Task: estimate the PBEsol result for the GaSiO3(10-10) surface (P-31m, trigonal) (film thickness 8.1 Å).
Answer: surface energy 1.34 J/m2